r2SCAN+rVV10 run on GaSb₀.₉₃₃N₀.₀₆₇ (space group F4̄3m, cubic), random substitutional alloy finished: V/N = 26.9 Å³/atom
r2SCAN+rVV10 run on lead cyanamide (PbCN₂) (space group Pnma, orthorhombic) finished: electron affinity of the monolayer = 2.15 eV, single-layer thickness (outermost atoms, center to center) = 3.19 Å, bulk interlayer spacing = 5.86 Å, distance of closest approach between atoms of different layers = 3.38 Å
r2SCAN with HSE06 band edges run on clinopyroxene magnesium metagermanate (space group C2/c, monoclinic), oxygen-site fluorine, site 8f at 0.12 0.26 0.12 finished: no. of unpaired electrons for defect charge +1 = 0.00, no. of unpaired electrons for defect charge 0 = 1, no. of unpaired electrons for defect charge -1 = 0.00
r2SCAN run on reidite (zirconium silicate), (101) face, outermost layer ZrO, subsurface O finished: outward relaxation of surface O atoms relative to the slab center = 0.25 Å, outward relaxation of surface Zr atoms relative to the slab center = -0.28 Å
r2SCAN run on Mn5Fe3 (space group Cmmm), (110) surface, ending in Fe over Mn finished: workfunction = 3.78 eV
r2SCAN+rVV10 with HSE06 band edges run on Hg2BeTe3 (space group Cmc21), I on Te's site, site 8b at 0.15 0.19 0.39, in the growth that favours it most finished: defect formation energy ΔH_D,q (q = +1, E_F = E_V) = 0.22 eV, defect formation energy ΔH_D,q (q = 0, E_F = E_V) = 1.44 eV, defect formation energy ΔH_D,q (q = -1, E_F = E_V) = 2.70 eV
HSE06 run on V2Fe3Ge2 (space group R3m), (10-11) surface, ending in V over Fe, Ge, Fe, V and Fe, from the bulk band edges finished: electron affinity χ = 2.92 eV
HSE06 run on baddeleyite-type hafnium oxide, pair made of hafnium-site niobium and oxygen-site fluorine finished: net magnetic moment of the defect with charge +2 = 0 μ_B, net magnetic moment of the defect with charge +1 = 1 μ_B, net magnetic moment of the defect with charge 0 = 2 μ_B
HSE06 run on Ga3AlP4 (space group I-42m), P on Al's site finished: (2+/+) double donor level above the valence band = 1.21 eV, (2+/+) double donor level below the conduction band = 1.07 eV, (+/0) donor level above the valence band = 1.37 eV, donor ionization energy (+/0) = 0.92 eV, acceptor ionization energy (0/−) = 2.16 eV, (0/−) acceptor level below the conduction band = 0.13 eV
r2SCAN run on NH4BPO4F (space group P213), neutral H vacancy, site 4a at 0.2 0.2 0.2, H-rich finished: unrelaxed defect formation energy = 3.45 eV, change in total magnetic moment = 1 μ_B
r2SCAN with HSE06 band edges run on CaSc2O4 (space group Fd-3m), Sc on Ca's site (remark: further charges may be stable) finished: no. of unpaired electrons for defect charge +1 = 0.00, no. of unpaired electrons for defect charge 0 = 1
r2SCAN+rVV10 with HSE06 band edges run on AgGaTeSe (space group Cc), Mg on Ga's site finished: acceptor ionization energy (0/−) = 0.03 eV, (0/−) acceptor level below the conduction band = 1.26 eV